{"compound": "Pd4Si", "system": "(101) film, about 9 Å thick, with Pt for the outermost Pd", "method": "DFT (PBEsol)", "workfunction [eV]": 5.20}
{"compound": "ordered Cd₀.₂Zn₀.₈O", "space_group": "I4̄, no. 82", "system": "(100) surface plane, 7.3 Å thick", "method": "WC", "remark": "doubtful: it includes the strain energy of another functional's geometry", "surface energy σ [J/m2]": 1.63}